First-principles data

Task: estimate the the Boltzmann equation for a metal (r2SCAN, scaled by Ziman's formula, with PBEsol's spin-orbit correction) result for GeTeZr$_{2}$ (No. 194) (spin-orbit: if heavy).
Answer: phonon-limited resistivity at 77 K by Ziman's formula in r2SCAN, with any correction for spin-orbit coupling 4.98 μΩ cm

Task: estimate the hybrid DFT (HSE06) result for O$_{4}$SnZr (No. 13).
Answer: calculated least direct gap 5.47 eV, density 6.25 g/cm³ and energy above competing phases 37 meV/atom

Q: What does DFT (r2SCAN) give for BaMgO$_{5}$Y$_{2}$(112) (No. 62)?
A: The surface energy is 1.29 J/m2.

Q: What does Boltzmann equation in r2SCAN, with Cu's mass set to 6.9 give for chalcopyrite CuGaSe2 (I-42d) (temperature: 300, mass of: Cu, mass: 6.9)?
A: The mean lattice thermal conductivity at 300 K by the Boltzmann equation in r2SCAN, with one element's mass changed is 26.73 W/(m K), the lattice thermal conductivity in its best direction at 300 K by the Boltzmann equation in r2SCAN, with one element's mass changed is 27.28 W/(m K), the lattice thermal conductivity in its worst direction at 300 K by the Boltzmann equation in r2SCAN, with one element's mass changed is 26.46 W/(m K), the ratio of the best direction's lattice thermal conductivity to the worst's at 300 K by the Boltzmann equation in r2SCAN, with one element's mass changed is 1.03, the mean lattice thermal conductivity with one isotope of each element at 300 K by the Boltzmann equation in r2SCAN, with one element's mass changed is 27.75 W/(m K) and the mean width of the phonons, as a share of their frequency, at 300 K by the Boltzmann equation in r2SCAN, with one element's mass changed is 2.03 %.

Q: What does r2SCANh give for LaO$_{3}$Rh (No. 62)?
A: The calculated least direct gap is 1.73 eV, the density is 7.75 g/cm³ and the energy above competing phases is -104 meV/atom.
Measurements on it find a band gap of 1.6 eV and a density of 7.866 g/cm³ (perovskite, from unit-cell volume).

Task: estimate the r2SCAN+DMFT at 600 K with a fixed double counting, paramagnetic result for FeGa$_{2}$Zr$_{6}$ (No. 189) (double counting: fixed, kelvin: 600).
Answer: paramagnet's gap by DMFT 0.0 eV and mass enhancement by DMFT 1.03

Q: What does DFT (r2SCAN) give for ReSiZr (No. 189)?
A: The bulk modulus is 221 GPa.

Task: estimate the Boltzmann equation in r2SCAN result for Ba$_{2}$O$_{5}$Sc$_{2}$ (No. 46) (temperature: 300).
Answer: mean lattice thermal conductivity at 300 K by the Boltzmann equation in r2SCAN 3.19 W/(m K), lattice thermal conductivity in r2SCAN at 300 K in the worst direction 2.71 W/(m K), ratio of the lattice thermal conductivity in r2SCAN at 300 K in the best direction to that in the worst 1.41, mean width of the phonons, as a share of their frequency, in r2SCAN at 300 K 3.5 % and share of the lattice thermal conductivity that is tunnelling between modes at 300 K by the Boltzmann equation in r2SCAN 14.38 %

Q: What does DFT (r2SCAN) give for Ga$_{2}$Mn$_{6}$Sn$_{4}$Zr (No. 191)?
A: The density is 7.37 g/cm³, the energy above competing phases is 13 meV/atom, the cohesive energy is 3.56 eV/atom and the states at Fermi level is 0.46 per eV per atom.

Task: estimate the DFT (r2SCAN) result for ordered Ga$_{0.25}$Al$_{0.75}$As(110) (No. 215).
Answer: surface energy 0.82 J/m2

Task: estimate the Boltzmann equation in r2SCAN result for O$_{6}$SbTlW (No. 46).
Answer: share of the lattice thermal conductivity that is tunnelling between modes at 300 K by the Boltzmann equation in r2SCAN 22.17 %, ratio of the best direction's lattice thermal conductivity to the worst's at 300 K by the Boltzmann equation in r2SCAN 1.44, lattice thermal conductivity in its worst direction at 300 K by the Boltzmann equation in r2SCAN 1.41 W/(m K), mean width of the phonons, as a share of their frequency, at 300 K by the Boltzmann equation in r2SCAN 3.95 % and mean lattice thermal conductivity in r2SCAN at 300 K 1.69 W/(m K)

Q: What does DFT (r2SCAN) give for Mg$_{3}$Nb$_{2}$O$_{8}$ (No. 12)?
A: The volume is 11.8 Å³/atom.

Q: What does r2SCAN+U give for GaMgO$_{4}$V (No. 91)?
A: The density is 4.81 g/cm³ and the energy above competing phases is -11 meV/atom.

Task: estimate the r2SCAN+rVV10 result for GeNiSc (No. 62).
Answer: density 6.40 g/cm³, energy above competing phases -59 meV/atom, cohesive energy 5.26 eV/atom and states at Fermi level 0.43 per eV per atom

Q: What does Boltzmann equation in r2SCAN+U, with Cu's mass set to 7 give for CuGdO$_{8}$W$_{2}$ (No. 2) (temperature: 300, mass of: Cu, mass: 7.0) (remark: without scattering by spins)?
A: The mean lattice thermal conductivity at 300 K by the Boltzmann equation in r2SCAN+U, with one element's mass changed is 1.54 W/(m K), the lattice thermal conductivity in its best direction at 300 K by the Boltzmann equation in r2SCAN+U, with one element's mass changed is 1.77 W/(m K), the lattice thermal conductivity in its worst direction at 300 K by the Boltzmann equation in r2SCAN+U, with one element's mass changed is 1.32 W/(m K), the ratio of the best direction's lattice thermal conductivity to the worst's at 300 K by the Boltzmann equation in r2SCAN+U, with one element's mass changed is 1.34, the mean lattice thermal conductivity with one isotope of each element at 300 K by the Boltzmann equation in r2SCAN+U, with one element's mass changed is 1.55 W/(m K) and the lattice thermal conductivity along a at 300 K by the Boltzmann equation in r2SCAN+U, with one element's mass changed is 1.38 W/(m K).

Task: estimate the r2SCAN+rVV10 result for ordered Tl$_{3}$Te$_{1.5}$S$_{0.5}$ (No. 12).
Answer: bulk modulus 26 GPa